Calculated properties

| compound | space group | case | method | remark | result |
|---|---|---|---|---|---|
| ScNi₂Si₂ | I4/mmm | - | DFT-HSE06 | not checked against measurements | specific Sharvin conductance, (001) plane 1.01 ×10¹⁵ S/m²; specific Sharvin conductance, (100) plane 0.711 ×10¹⁵ S/m²; specific Sharvin conductance, (110) plane 0.674 ×10¹⁵ S/m²; specific Sharvin conductance, (101) plane 0.769 ×10¹⁵ S/m²; specific Sharvin conductance, (111) plane 0.705 ×10¹⁵ S/m²; ballistic conductance per area, mean over all planes 0.823 ×10¹⁵ S/m² |
| alpha-cristobalite SiO₂ (101) surface carrying 4.9 × 10¹⁴ single silanols/cm² | - | band of the bend of OH bonded to Si (the highest in wavenumber of 3 such; one mode per cell) at the reacting site after the step Mo(CO)6 → Mo(CO)5* + CO, cell area 1.6 nm² | r2SCAN+rVV10 | not checked against measurements; the product may have lower forms | per-cell infrared absorption intensity for light polarized normal to the surface 2.6 km/mol |